Simulation summary

Cs2PbBr4 (C2/m); HSE06 hybrid DFT; calculated direct band gap: 3.877 eV
orthorhombic InZn3Ca (Fmm2); r2SCAN meta-GGA; V/N: 21 Å3/atom
trigonal RaAs2O6 (P-31m); GGA-PBEsol (remark: without LO-TO splitting); highest phonon wavenumber at q = 0 (without LO–TO splitting): 716 cm^-1
tetragonal CoFeBaP2 (I-4m2), neutral Co vacancy (V_Co), 25-atom cell; HSE12; density of states within about 0.4 eV of the Fermi energy: 0.212 states/eV per atom
tetragonal InCu3Se4 (I-42m), (100) surface, 8.4 Å film; HISS; work function Φ: 5.6 eV
monoclinic Ag2KRb3Sb2 (Pm); r2SCAN meta-GGA; calculated largest eigenvalue gap in the neighborhood of the Fermi level: 1.452 eV; calculated HOMO-LUMO energy gap ΔEHL: 1.452 eV
triclinic Sn2Si4C3Ge3 (P1), neutral Si antisite on the Sn site (Si_Sn) (next to 1 C), 24-atom cell; r2SCAN meta-GGA; greatest distance moved by any host atom: 0.241 Å
Mg5Zn (P-6m2); r2SCAN meta-GGA; density of states within about 0.2 eV of the Fermi energy: 0.353 states/eV per atom